DFT results

r2SCAN+SOC predicts that In8GaBi2 (space group Immm) has a ΔE_f of 0.04 eV atom⁻¹.
PBEsol predicts that In substituting for Pd (next to 10 Pd and 4 Te) in Pd13Te3 (space group Fd-3m) (1 in 26) has an average DOS within approximately ±0.4 eV of the Fermi level of 0.594 states/eV per atom.
vdW-DF3-opt2 predicts that a nanosheet of AuHS (space group Aem2) (1 monolayer) has an electron affinity (EA) of 3.15 eV.
SevenNet-l3i5 (machine-learned potential) predicts that GeSeSnTe (space group R3m) has a ΔE_f of -0.27 eV atom⁻¹.
MACE-MPA-0 (machine-learned potential) predicts that a neutral Ti vacancy (site 2 of 3) in MnTi3C2As2 (space group P3m1) (32-atom cell, from the pure elements) has an energy of formation of 4.39 eV.
PBEsol0 gives substitutional Se on the O site (SeO) (site 4 of 4) in CaGe2O5 (space group Pbam) (1/20 substitution) a calculated largest gap near E_F of 3.467 eV and a calculated HOMO-LUMO gap of 3.467 eV.
PBEsol predicts that Ag2FrLiS2 (space group C2/m) has an incompressibility of 12 GPa.
HSE06 gives a (10-10)-oriented film of NiZn3Zr2 (roughly 9 angstroms thick, using the ordered phase's crystallographic axes, outermost zinc atoms replaced by mercury) a calculated band-gap energy of 0.00 eV.
HSE06 predicts that a neutral Zn vacancy defect (VZn) in Cd3SeTe3Zn (space group Pm) (supercell size: 32 atoms, reference: pure elements) (remark: doubtful: it includes the strain energy of another functional's geometry) has an energy of formation of 3.44 eV.
HSE06 gives a CoNi2Si5V(010) slab (space group Imm2) (7.6 Å thick film) an electron work function of 4.73 eV.
r2SCAN predicts that Co2Ni5Pt2 (space group C2/m) has an incompressibility of 221 GPa.
PBEsol predicts that a Nb2Ru5Ta(100) slab (space group Pbam) (5.4 Å thick film) has a specific surface energy of 3.04 J/m².
LDA gives substitutional Cd on the Y site (CdY) in B4Y (space group P4/mbm) (1/8 substitution) (remark: doubtful: it includes the strain energy of another functional's geometry) a substitution energy of 5.18 eV.
PBEsol gives Al4As2CdSb2Se (space group Pm) an average distance from As to its 4 nearest neighbors of 2.508 Å and an average distance from Sb to its 4 nearest neighbors of 2.642 Å.
r2SCAN gives a Co2MnTa(110) slab (space group Fm-3m) (6.2 Å thick film) a specific surface energy of 2.82 J/m².
r2SCAN predicts that substitutional Cr on the Mn site (CrMn) in Bi2MnO6Pd (space group R3) (1/4 substitution) (remark: not the ground state; doubtful: the moment doesn't fit the electron count, so bands are partly filled on this k-mesh) has a net spin magnetic moment per cell of 12.33 Bohr magnetons and a maximum site-projected spin moment of 2.966 Bohr magnetons.